Simulation summary

rev-vdW-DF2 predicts that TiSi₃C₃Sn [P3m1] has an E_f of 0.01 eV/atom.

MACE-MPA-0 (machine-learned potential) gives MoSi₄C₅ [P3m1] (remark: without LO-TO splitting) a highest optical phonon frequency at Γ of 836 cm-1.

PBEsol gives NiW [Pmm2] a distance from nickel to the furthest atom in its first coordination sphere of 2.979 Å.

PET-OMat-S (machine-learned potential) gives La₂TlAlO₆ [P4/mmm] (remark: without LO-TO splitting) a highest optical phonon frequency at Γ of 816 cm-1.